{"compound": "IrRh3", "space_group": "I4/mmm", "method": "r2SCAN", "maximum ρλ over the transport axes [×10⁻¹⁶ Ω m²]": 4.61}
{"compound": "GaRhZr2", "space_group": "P21/m", "method": "r2SCAN", "maximum ρλ over the transport axes [×10⁻¹⁶ Ω m²]": 23.6}
{"compound": "La2YMgO", "space_group": "P4/mmm", "method": "r2SCAN+rVV10", "maximum ρλ over the transport axes [×10⁻¹⁶ Ω m²]": 14.6}
{"compound": "InNi2Sc8", "space_group": "C2/m", "method": "r2SCAN", "maximum ρλ over the transport axes [×10⁻¹⁶ Ω m²]": 52.5, "degree of transport spin polarisation [%]": -10}
{"compound": "Mn5Sc12C15", "space_group": "P-62m", "method": "r2SCAN", "maximum ρλ over the transport axes [×10⁻¹⁶ Ω m²]": 67.9, "degree of transport spin polarisation [%]": -40}
{"compound": "GaZn2La", "space_group": "Amm2", "method": "r2SCAN", "maximum ρλ over the transport axes [×10⁻¹⁶ Ω m²]": 35.0}
{"compound": "SrPa4O10", "space_group": "I4/mmm", "method": "r2SCAN", "maximum ρλ over the transport axes [×10⁻¹⁶ Ω m²]": 283, "degree of transport spin polarisation [%]": 99}
{"compound": "IrRu3O8", "space_group": "Immm", "method": "r2SCAN", "maximum ρλ over the transport axes [×10⁻¹⁶ Ω m²]": 23.9, "degree of transport spin polarisation [%]": -5}
{"compound": "PdRhTi2", "space_group": "I4/mmm", "method": "r2SCAN", "maximum ρλ over the transport axes [×10⁻¹⁶ Ω m²]": 15.1}
{"compound": "Rh6Cr5Si", "space_group": "Immm", "method": "r2SCAN", "maximum ρλ over the transport axes [×10⁻¹⁶ Ω m²]": 34.0}
{"compound": "Pt2RhLa8", "space_group": "C2/m", "method": "r2SCAN", "maximum ρλ over the transport axes [×10⁻¹⁶ Ω m²]": 31.6, "degree of transport spin polarisation [%]": 12}
{"compound": "FeMnY2", "space_group": "R3m", "method": "r2SCAN+rVV10", "maximum ρλ over the transport axes [×10⁻¹⁶ Ω m²]": 66.5, "degree of transport spin polarisation [%]": 13}
{"compound": "Zn7Ag2La3", "space_group": "R-3m", "method": "r2SCAN", "maximum ρλ over the transport axes [×10⁻¹⁶ Ω m²]": 18.0}
{"compound": "ZnNa2KF6", "space_group": "P21/c", "method": "r2SCAN", "maximum ρλ over the transport axes [×10⁻¹⁶ Ω m²]": 334, "degree of transport spin polarisation [%]": -100}
{"compound": "ordered IrSn0.75Si0.25", "space_group": "Pm", "method": "r2SCAN", "maximum ρλ over the transport axes [×10⁻¹⁶ Ω m²]": 24.6}
{"compound": "GaRu3Sc4", "space_group": "R-3m", "method": "r2SCAN", "maximum ρλ over the transport axes [×10⁻¹⁶ Ω m²]": 15.8}
{"compound": "Al3Tm2Si2", "space_group": "C2/m", "method": "r2SCAN", "maximum ρλ over the transport axes [×10⁻¹⁶ Ω m²]": 21.7}
{"compound": "LaMgAl3", "space_group": "I-4m2", "method": "r2SCAN", "maximum ρλ over the transport axes [×10⁻¹⁶ Ω m²]": 25.8}
{"compound": "Mn3C2", "space_group": "R-3c", "method": "r2SCAN", "maximum ρλ over the transport axes [×10⁻¹⁶ Ω m²]": 25.1, "degree of transport spin polarisation [%]": 18}
{"compound": "Ni6Zr2Ge", "space_group": "P-3m1", "method": "r2SCAN", "maximum ρλ over the transport axes [×10⁻¹⁶ Ω m²]": 15.8}
{"compound": "AgTaTi2", "space_group": "P4/mmm", "method": "r2SCAN", "maximum ρλ over the transport axes [×10⁻¹⁶ Ω m²]": 27.3}
{"compound": "TiZn", "space_group": "P4/mmm", "method": "r2SCAN", "maximum ρλ over the transport axes [×10⁻¹⁶ Ω m²]": 18.3}
{"compound": "Ag2PtLa", "space_group": "Cmcm", "method": "r2SCAN", "maximum ρλ over the transport axes [×10⁻¹⁶ Ω m²]": 47.9}
{"compound": "Al2IrMn", "space_group": "I4/mmm", "method": "r2SCAN", "maximum ρλ over the transport axes [×10⁻¹⁶ Ω m²]": 18.8}